Calculated properties

crystal  symmetry  case  theory  CBM depth below vacuum [eV]
indium gallium aluminum phosphide InGa2Al2P5  I-4m2, #119  (100) facet, 3.9 Å thick  LDA  3.99